* triclinic NaPu₂F₈ [No. 2]: r²SCAN+U magnetic moment per atom 0.8 μB per atom
* monoclinic SrMn₃(BO₃)₄ [No. 5]: r²SCAN+U magnetic moment per atom 0.6 μB per atom